{"compound": "CoAg", "space_group": "R-3m", "system": "ε_[0001] = +0.75%, uniaxial", "method": "GGA-PBEsol", "magnetization M [μ_B/atom]": 0.85}
{"compound": "α-tin monoselenide", "space_group": "Pnma", "method": "rev-vdW-DF2", "hole conductivity effective mass (directional harmonic mean) [m₀]": 0.422, "experiment": "hole mass = 0.15 m_e (orthorhombic, distorted NaCl)"}
{"compound": "TiNbN2", "space_group": "C2/m", "system": "+1.6% uniaxial strain along [100]", "method": "LDA", "average DOS within approximately ±0.4 eV of the Fermi level [states/eV per atom]": 0.424, "strain energy [meV/atom]": 3.090, "uniaxial stress (+ tensile, − compressive) [GPa]": 6.489}
{"compound": "zincblende germanium carbide", "space_group": "F-43m", "system": "[111] axis strained by +3.6%, remaining dimensions unchanged", "method": "GGA-PBE", "lowest optical phonon frequency at Γ (imaginary shown as negative) [cm^-1]": 593.6, "direction-averaged optical dielectric constant": 8.468, "n∞ (orientational average)": 2.910, "birefringence Δn (ne − no)": 0.121}
{"compound": "SnSi", "space_group": "Pmma", "system": "ordering with Pmm2 symmetry, 50% of pairs unlike", "method": "GGA-PBE", "a-axis length [Å]": 4.295, "b-axis lattice constant [Å]": 4.211, "lattice constant c [Å]": 6.125, "density [g/cc]": 4.401, "average nearest-neighbour interatomic distance [Å]": 2.541}
{"compound": "moissanite-6H (silicon carbide)", "system": "under biaxial strain of +1% in the (0001) plane", "method": "r²SCAN", "hole conductivity effective mass (directional harmonic mean) [m₀]": 0.567, "experiment": "unstrained SiC (6H, P63mc): hole mass = 1 m_e"}
{"compound": "W3MoSe8", "space_group": "Pmm2", "system": "ε_[100] = -0.8%, uniaxial", "method": "rev-vdW-DF2", "maximum first-shell bond length around molybdenum [Å]": 2.547, "mean ε_trans [%]": 0.151}
{"compound": "W3Se5S", "system": "sheet, +1% biaxial strain in its plane", "method": "GGA-PBEsol", "remark": "doubtful", "E_vac − E_CBM [eV]": 3.56}
{"compound": "Tl2PBr", "space_group": "P4/mmm", "system": "at the lattice parameters of Sc2PBr", "method": "GGA-PBEsol", "average DOS within approximately ±0.2 eV of the Fermi level [states/eV per atom]": 0.333, "⟨vF⟩ [10⁵ m/s]": 7.808}
{"compound": "Li7TaS6", "space_group": "R3", "method": "MACE-MPA-0 (machine-learned potential)", "heat of formation [eV per atom]": -1.21}
{"compound": "BiVC2", "space_group": "R3m", "method": "MACE-MPA-0+D3(BJ) (machine-learned potential)", "lowest optical phonon frequency at Γ (imaginary shown as negative) [cm^-1]": 50.86}
{"compound": "Ga2TeSe", "system": "sheet, +1% biaxial strain in its plane", "method": "revPBE", "lowest optical phonon frequency at Γ (imaginary shown as negative) [cm^-1]": 44.09}